Calculated properties

Calculations on gaseous CBrI3 (name: bromotriiodomethane) with r²SCAN-D4//ωB97X-D3(BJ) (remark: this method's mean absolute error is over its lab check's limit) yield a vertical ionization energy of 8.61 eV.
With HSE06 ΔSCF on r²SCAN+rVV10 geometries, we obtain for an F atom (bonded to C; one of 2 alike) of intact adsorbed CHF3 on bare α-Al2O3(0001) (coverage 0.73 per nm²) (remark: its lab check passed, but had no case like this) a core-level F 1s binding energy (from the vacuum level of the adsorbate-free surface, calibrated to one measured line) of 694.41 eV.